Calculated properties

We ran optB88-vdW on Cs2SnPbI6 (P4/mmm) and found that its ΔH_mix relative to CsSnI3 (Pm-3m) and CsPbI3 (Pm-3m) is 0.768 meV atom⁻¹.